Computed values

a free-standing (001) film of 8 cation layers cut from rutile (P42/mnm) SnO2, bare | r2SCAN+rVV10 (remark: not checked against measurements) | surface stress component parallel to the 4.75 Å lattice vector (positive = tensile): 2.65 N/m | surface stress τ transverse to the 4.75 Å unit-cell edge (τ > 0 tensile): 2.65 N/m | shear surface stress along the 4.75 Å cell edge (absolute value): 0.00 N/m
free-standing (01-12)-cut membrane of corundum-structured Al₂O₃ (R-3c) comprising 3 cationic layers, indexed with a = 4.8 Å, b = 4.8 Å, c = 13.0 Å, no adsorbates | r2SCAN+rVV10 (remark: not checked against measurements) | surface stress component parallel to the 4.75 Å lattice vector (positive = tensile): -1.86 N/m | surface stress τ transverse to the 4.75 Å unit-cell edge (τ > 0 tensile): 0.55 N/m | shear surface stress along the 4.75 Å cell edge (absolute value): 0.61 N/m